[ωB97M-V/SMD//B3LYP-D4] second intermediate in the aqueous cleavage of the Si-As bond of SiF3-AsH2 (a cluster model of arsenic-doped silicon) by HF2⁻, 3 further explicit waters, etchant at 1 mol/L, associative path; at this point: adduct: Si-As WBO (bond to leaving group) = 0.69, IAO-derived charge of the silicon center = 1.81 e, q_IAO(leaving As) = -0.29 e